Calculated properties

With HSE06 hybrid DFT, we obtain for Ca2Cd2P3 [No. 12] an average distance from Ca to its 11 nearest neighbors of 3.215 Å.